- the reaction Hf(NH)Br2* → HfNBr2* + H* on Hf/N-terminated HfN(100): RPBE//rev-vdW-DF2 (remark: this method puts whole depositions too far uphill; the program warned about an electronic state) reaction energy (each species adsorbed separately) -0.08 eV
- loss of NH<sub>3</sub> from TiCl(NH<sub>3</sub>) to give TiCl in the gas phase: PBE0-D3(BJ)//ωB97X-D3(BJ) (remark: not checked against measurements; a ground state's spin is unsure) bond dissociation energy at 0 K 1.11 eV